DFT results

Ni2SiO4 (space group Fd-3m), at 300 K / r²SCAN+U / cubic anharmonicity of the forces at classical thermal amplitudes as a percentage of the harmonic term: 14 / percentage contribution of four-phonon processes to the scattering of heat-carrying phonons: 3 / tunnelling contribution as a percentage of thermal conductivity: 2
HfTi2Pt4Sb4 (space group I-42m), at 600 K / r²SCAN / cubic anharmonicity of the forces at classical thermal amplitudes as a percentage of the harmonic term: 21 / percentage contribution of four-phonon processes to the scattering of heat-carrying phonons: 6 / tunnelling contribution as a percentage of thermal conductivity: 3
monoclinic Ag2CdSSiTe3 (space group Cm, No. 8), T = 300 K / r²SCAN+rVV10 / cubic anharmonicity of the forces at classical thermal amplitudes as a percentage of the harmonic term: 23 / percentage contribution of four-phonon processes to the scattering of heat-carrying phonons: 27 / tunnelling contribution as a percentage of thermal conductivity: 18
monoclinic FeSe5Th2 (space group C2/c, No. 15), T = 600 K / r²SCAN / cubic anharmonicity of the forces at classical thermal amplitudes as a percentage of the harmonic term: 25 / percentage contribution of four-phonon processes to the scattering of heat-carrying phonons: 11 / tunnelling contribution as a percentage of thermal conductivity: 33